Calculated properties

Within PBEsol, the Hf_Mo defect (site 1 of 5) in TaWMo5 (I4mm, tetragonal) (sublattice concentration 1/25) is found to have a substitution energy of 0.67 eV.
The Ga_In defect (site 2 of 3) in Cu4In3Sn (Pmm2, orthorhombic) (sublattice concentration 1/12) was studied in r2SCAN+SOC (remark: doubtful: it includes the strain energy of another functional's geometry), where its substitution energy equals 0.13 eV.
The Ni_Rh defect in IrRh2Co4 (C2/m, monoclinic) (sublattice concentration 1/10) was studied in MACE-MPA-0 (machine-learned potential), where its substitution energy equals -0.06 eV.
The Ga_Sc defect (next to 3 Se and 3 Te) in Sc3Te2Se2 (P-1, triclinic) (sublattice concentration 1/12) was studied in optB88-vdW (remark: doubtful: it includes the strain energy of another functional's geometry), where its substitution energy equals 2.68 eV.
The Cu_Ag defect (site 2 of 4) in Ag4HgGe2S7 (Cc, monoclinic) (sublattice concentration 1/8) was studied in OFR2 (remark: doubtful: it includes the strain energy of another functional's geometry), where its substitution energy equals -0.28 eV.
The Br_S defect in Rh3Bi2S2 (I213, cubic) (sublattice concentration 1/8) was studied in MS-PBEl (remark: doubtful: it includes the strain energy of another functional's geometry), where its substitution energy equals 0.92 eV.
The Pd_Ge defect in GST124 (GeSb2Te4) (R3m, rhombohedral) (sublattice concentration 1/7) was studied in PBEsol (remark: doubtful: it includes the strain energy of another functional's geometry), where its substitution energy equals 0.40 eV.
The Si_Sb defect (site 5 of 5) in In2Al6As3Sb5 (R3m, rhombohedral) (sublattice concentration 1/15) was studied in r²SCAN, where its substitution energy equals 1.24 eV.
Within LDA, the Al_Si defect in W2Si (Fddd, orthorhombic) (sublattice concentration 1/12) (remark: doubtful: it includes the strain energy of another functional's geometry) is found to have a substitution energy of 0.94 eV.
Within PBEsol, the I_Se defect (next to 6 Pb) in Pb3Sn2S3Se2 (Cm, monoclinic) (sublattice concentration 1/6) is found to have a substitution energy of 0.38 eV.
Within r²SCAN, the Bi_Te defect (site 3 of 5) in Pb4Sn2STe5 (P3m1, trigonal) (sublattice concentration 1/20) (remark: doubtful) is found to have a substitution energy of 1.48 eV.
The Re_Ti defect in NiAs-type titanium monoselenide (sublattice concentration 1/18) was studied in HSE06, where its substitution energy equals 3.68 eV.
In substituting for Hg (9-fold site) in Ca5Hg3 (Fmmm) (1 in 12) was studied in r²SCAN, where its substitution energy equals 0.22 eV.
Within PBEsol, the W_Mg defect (site 1 of 2) in magnesium orthovanadate (Mg3V2O8) (Cmce, orthorhombic) (sublattice concentration 1/6) (remark: doubtful) is found to have a substitution energy of 4.55 eV.
Within BEEF-vdW, Y substituting for Hf in half-Heusler HfIrSb (F-43m) (1 in 16) (remark: doubtful: it includes the strain energy of another functional's geometry) is found to have a substitution energy of 0.12 eV.
Within LDA, the Si_In defect in NaInSe2 (R-3m, rhombohedral) (sublattice concentration 1/7) (remark: doubtful: it includes the strain energy of another functional's geometry) is found to have a substitution energy of 1.32 eV.
Within r2SCAN+rVV10, the P_S defect (site 2 of 2) in Ag2ZnSnS3Te (P1, triclinic) (sublattice concentration 1/15) is found to have a substitution energy of 1.58 eV.
Au substituting for Pd in WPd12 (Im-3) (1 in 24) was studied in PBEsol, where its substitution energy equals -0.05 eV.
Ga substituting for Si in Co3Al3Si (R-3m) (1 in 4) was studied in r²SCAN (remark: doubtful), where its substitution energy equals 0.31 eV.
The Mg_Si defect in orthorhombic platinum silicide (sublattice concentration 1/16) was studied in r²SCAN, where its substitution energy equals -0.94 eV.
The Cu_Zn defect in chalcopyrite zinc germanium phosphide (I-42d, tetragonal) (sublattice concentration 1/10) was studied in MACE-MPA-0 (machine-learned potential), where its substitution energy equals 0.38 eV.
The Au_Pt defect (site 1 of 3) in Na3Pt10Si5 (R32, rhombohedral) (sublattice concentration 1/20) was studied in r²SCAN, where its substitution energy equals 0.38 eV.
Hf substituting for Ta (8-fold site) in Ta4Al3 (P6/mmm) (1 in 16) was studied in r2SCAN+D3(BJ)+SOC (remark: doubtful: it includes the strain energy of another functional's geometry), where its substitution energy equals 0.00 eV.
In substituting for Sn in Sr2SnO4 (Cmce) (1 in 4) was studied in r²SCAN, where its substitution energy equals 2.60 eV.
The Sb_Se defect (site 2 of 4) in PbCd5Se6 (R3, rhombohedral) (sublattice concentration 1/24) was studied in r²SCAN, where its substitution energy equals 2.08 eV.
Within PBEsol, the Ca_Mg defect in SrMgCu2Ga2 (C2/m, monoclinic) (sublattice concentration 1/4) is found to have a substitution energy of 0.36 eV.
Within r²SCAN, Sc substituting for La in SrLaY2Co (P2/m) (1 in 6) is found to have a substitution energy of 0.14 eV.
The Lu_Mo defect (site 1 of 2) in molybdenum mononitride (MoN) (P63/mmc, hexagonal) (sublattice concentration 1/16) was studied in PET-OMAD-S (machine-learned potential), where its substitution energy equals -1.81 eV.
Within r²SCAN, the In_Au defect in Ca4AuGa3 (Pmm2, orthorhombic) (sublattice concentration 1/4) is found to have a substitution energy of 0.58 eV.
Within SCAN+rVV10, the Si_P defect (site 3 of 3) in B5P3AsSb (R3m, rhombohedral) (sublattice concentration 1/12) (remark: doubtful: it includes the strain energy of another functional's geometry) is found to have a substitution energy of 1.16 eV.
Within MACE-MPA-0 (machine-learned potential), P substituting for O (4-fold site) in Ca2SnO4 (Pbam) (1 in 16) is found to have a substitution energy of 5.71 eV.
Within PET-MAD-S 1.6 (machine-learned potential), the Ti_Zr defect (8-fold site) in Zr5Pb3 (P63/mcm, hexagonal) (sublattice concentration 1/20) is found to have a substitution energy of 0.32 eV.